Calculations on a Zn atom (neighbours O at 1.87, 1.88 and 1.93 Å; nearest metal Zn at 2.88 Å; 2.32 Å from the defect) at an O vacancy (charge +2; the missing O was bonded to 4 Zn; nearest metals Zn at 2.0 Å, Zn at 2.1 Å, Zn at 2.3 Å, Zn at 2.5 Å and Zn at 3.5 Å) in amorphous In-Zn-O with In:Zn = 1:2 with HSE06 ΔSCF on r²SCAN geometries (remark: not checked against measurements; a learned potential made the glass; includes a lasting rearrangement of the glass; without the cell's charged background, about 0.2 eV higher per unit of positive charge) yield a core-level Zn 2p binding-energy shift (relative to its element's mean in the defect-free film) of 0.92 eV.
Calculations on a metal with a share of the trapped electrons at an O vacancy holding one H (charge -1; with two electrons trapped on metals) in amorphous In-Ga-Zn oxide (In:Ga:Zn = 1:4:1) with HSE06 ΔSCF on r²SCAN geometries (remark: not checked against measurements; a learned potential made the glass; without the cell's charged background, about 0.2 eV higher per unit of positive charge; some sites may ionize in a larger cell; some sites include a lasting rearrangement of the glass; most sites are probably less stable than at charge +1) yield a core-level Zn 2p binding-energy shift (relative to its element's mean in the defect-free film, highest of 4 sites where that is Zn) of 0.39 eV.
Calculations on a Zn atom (neighbours O at 1.90, 1.93 and 1.97 Å; H at 1.82 Å; nearest metal Zn at 2.80 Å; 1.82 Å from the defect) at an O vacancy holding two H (charge 0; as two H on metals; the missing O was bonded to 1 In and 3 Zn; nearest metals Zn at 1.8 Å, In at 1.9 Å, Zn at 2.0 Å, Zn at 3.2 Å and Zn at 3.2 Å) in low-density amorphous InGaZnO$_{4}$ (4.75 g/cm³) with HSE06 ΔSCF on r²SCAN geometries (remark: not checked against measurements; a learned potential made the glass; includes a lasting rearrangement of the glass) yield a core-level Zn 2p binding-energy shift (relative to its element's mean in the defect-free film) of 0.15 eV.
Calculations on a Zn atom (neighbours O at 1.87, 1.96, 2.05 and 2.07 Å; nearest metal Ga at 2.89 Å; 2.5 Å from the defect) at interstitial H (charge +1; as a hydroxyl; nearest metals Zn at 2.5 Å, Zn at 2.5 Å, Zn at 2.5 Å, Zn at 2.8 Å and Zn at 2.8 Å) in amorphous Ga-Zn-O with Ga:Zn = 1:2 with LAK ΔSCF on r²SCAN geometries (remark: not checked against measurements; a learned potential made the glass; without the cell's charged background, about 0.2 eV higher per unit of positive charge) yield a core-level Zn 2p binding-energy shift (relative to its element's mean in the defect-free film) of 0.58 eV.